Compound	Space group	Case	Theory	Remark	Result
In-Ga-O in the amorphous phase (In:Ga at. ratio 3:1)	-	In atom (neighbours O at 2.08, 2.09, 2.10, 2.14 and 2.20 Å; nearest metal In at 3.16 Å; 4.67 Å from the defect) at an O vacancy (charge +1; the missing O was bonded to 2 In and 1 Ga; nearest metals Ga at 1.7 Å, In at 2.3 Å, In at 2.4 Å, In at 3.1 Å and Ga at 3.5 Å)	r²SCAN	a learned potential made the glass; this form is never the stable one in HSE06	Ns↑ − Ns↓ in the atom's PAW sphere 0.002 electrons; p spin population ρp inside the atom's PAW sphere 0.001 electrons; d-projected spin population within the atomic PAW sphere 0.001 electrons
clean 4H-SiC(11-20) surface	-	S atom (bonded to H and C, and to Si of the surface) of intact adsorbed EtSH, coverage 0.93 per nm²	r2SCAN ΔSCF on r2SCAN+rVV10 geometries	not checked against measurements; at best metastable, as a reacted form is lower	S 2p3/2 CLS (ref. S bonded to H and C in EtSH gas) 0.56 eV; initial-state part of the S 2p3/2 shift (relative to S bonded to H and C in gaseous EtSH) 2.78 eV; final-state (screening) part of the S 2p3/2 shift (relative to S bonded to H and C in gaseous EtSH) -2.22 eV
wurtzite AlN	P63mc	Be on Al's site next to Ge on Al's site, charge +1, spin 1/2, about C1 symmetry	r2SCAN on HSE06 geometries	-	total net spin on aluminum atoms 0.00 electrons; total net spin on beryllium atoms 0.01 electrons; total net spin on germanium atoms 0.00 electrons; total net spin on nitrogen atoms 0.99 electrons
β-phase Ga2O3 (010) facet with a hydroxyl layer of 5.8 terminally bound and 5.8 bridge-bonded OH per nm²	-	surface Ga atom (bonded to 5 O, and to O of the adsorbate; 1.8 Å below the adsorbate-free surface's top heavy atom) beside intact adsorbed HCOOH, coverage 0.73 per nm²	r2SCAN ΔSCF on r2SCAN+rVV10 geometries	its lab check passed, but had no case like this; partly dissociated, with a bond stretched by over 18%; at best metastable, as a reacted form is lower	Ga 2p3/2 BE shift from the substrate signal 0.20 eV; Ga 2p3/2 XPS shift due to initial-state effects, measured from the substrate's own peak -0.03 eV; final-state component of the Ga 2p3/2 CLS (referenced to the substrate line) 0.23 eV
LaAlO3 in the amorphous state	-	reaction Al-O + NH3 → Al-NH2 + H-O of one molecule with one Al-O bond, at one 1.78 Å bond picked for a low transition state and for a low product, with the attacked Al bonded to 4 O, and the leaving O to 3 Al and 1 La at angles of 91°, 92° and 175° to the bond	PBE0-D3(BJ) on r2SCAN+rVV10 geometries	a learned potential made the glass	theoretical Γ-point band gap of the cell before the molecule is introduced 6.04 eV; theoretical zone-center band gap of the supercell with the intact molecule next to the reaction site 6.07 eV; theoretical Γ-point band gap of the cell at the transition state 6.12 eV; theoretical Γ-point band gap of the product supercell 6.11 eV
cleavage of the Si–Ge bond by aqueous F⁻ in the SiH2F-GeH3 cluster model of SiGe	-	3 further explicit waters, etchant at 1 mol/L, associative path	r2SCAN-D4/SMD//B3LYP-D4	this method missed its lab check; no saddle was found, so a constrained structure stands in for it	Gibbs free energy of TS3 (Si-O bond formation) relative to the separated reactants at 25 °C 32.9 kJ/mol
TaSi2	P6222	dissolved Ir, rich limits set by the pure elements or spontaneous vacancies, ignoring other compounds	RPBE on r2SCAN geometries	not checked against measurements	Ta-rich equilibrium activation enthalpy of interstitial diffusion, with its most stable site as the zero of energy 4.25 eV; Si-rich equilibrium activation enthalpy of interstitial diffusion, with its most stable site as the zero of energy 4.44 eV
acetylacetonate dissociation acac* → CH3C(O)CHC(CH2)O* + H* on Al-terminated Ni2Al3(10-11)	-	acac: acetylacetonate	r2SCAN+rVV10//rev-vdW-DF2	the same calculation in rev-vdW-DF2 missed its lab check	activation energy (Ea) relative to the adsorbed reactant state 0.92 eV
m-zirconium dioxide	-	yttrium-titanium pair (Y_{Zr}–Ti_{Zr}), charge -1	r²SCAN	-	Bader charge of one Zr atom 4.2 Å from the defect center 2.65 e; Bader charge of one Zr atom 4.7 Å from the defect center 2.65 e
substitutional F on the O site in amorphous In-Zn-O (In:Zn = 1:3)	-	at an O site originally bonded to Zn at 1.93 Å, Zn at 2.02 Å, Zn at 2.03 Å, In at 2.11 Å	r²SCAN	a learned potential made the glass; not checked against measurements; one site in one model	Fermi level, counted upwards from the conduction band minimum, at which the ion takes two electrons and parts into a neutral O vacancy and a distant ion (charge +1) 0.95 eV
one Nb atom on free-standing monolayer 1H-MoS2 with Nb in place of one Mo	-	-	rev-vdW-DF2 on r2SCAN+rVV10 geometries	the same calculation in r2SCAN+rVV10 missed its lab check; a lower state that displaces an atom of the sheet isn't counted	adsorption energy at the most stable site, relative to the isolated atom (positive = bound) 4.17 eV; most favorable site energy, adatom on the perfect sheet as reference -1.20 eV
monolayer TiOBr2 in the NbOI2 structure	-	uniform polarization reversal at fixed lattice, s is the path length over all atoms	r2SCAN+rVV10	not checked against measurements	relative energy ΔE at path coordinate s = 0.06 Å 4.8 meV per 8-atom cell; relative energy ΔE at path coordinate s = 0.14 Å 44.1 meV per 8-atom cell; relative energy ΔE at path coordinate s = 0.22 Å 92.3 meV per 8-atom cell; relative energy ΔE at path coordinate s = 0.33 Å 26.0 meV per 8-atom cell; relative energy ΔE at path coordinate s = 0.44 Å 1.9 meV per 8-atom cell
monoclinic P21/c Hf0.5Zr0.5O2 co-doped with Ba (3.12%) and Ta (6.25%) on the cation sublattice	-	stress-free, one quasi-random Zr15Hf14Ta2BaO64 cell	r²SCAN	not checked against measurements	theoretical band gap (counting any defect levels) 3.79 eV
aqueous conversion of [Ce(NCS)(H2O)7]²⁺ (dodecahedral, doublet, ligand bound by 1 N) to [Ce(NCS)(H2O)8]²⁺ (capped square antiprismatic, doublet, ligand bound by 1 N)	-	balanced by liquid water; ligand, in any protonation state: thiocyanate	LC-ωPBE-D3(BJ)/SMD//B3LYP-D4 with no outer waters	not checked against measurements	standard free energy change ΔG° at 25 °C 6.4 kJ/mol
Ga-Zn-O in the amorphous phase (Ga:Zn at. ratio 1:1)	-	O atom (neighbours Ga at 1.84 Å (which has 4 O), Ga at 1.86 Å (5 O), Zn at 1.95 Å (3 O); 3.84 Å from the defect) at an O vacancy holding one H (charge 0; as H on metal; the missing O was bonded to 1 Ga and 2 Zn; nearest metals Ga at 1.7 Å, Zn at 2.0 Å, Zn at 2.1 Å, Ga at 2.9 Å and Zn at 3.3 Å)	HSE06 on r2SCAN geometries	a learned potential made the glass; it may ionize in a larger cell; this form is never the stable one in HSE06	Ns↑ − Ns↓ in the atom's PAW sphere 0.005 electrons; p spin population ρp inside the atom's PAW sphere 0.029 electrons
In-Zn-O in the amorphous phase (In:Zn at. ratio 5:1)	-	O atom (bonded to 3 In at 2.12 to 2.19 Å), defect-free, quenched sample 3	r2SCAN with semicore states	such values missed their lab check; a learned potential made the glass	¹⁷O quadrupolar coupling constant C_Q 5.23 MHz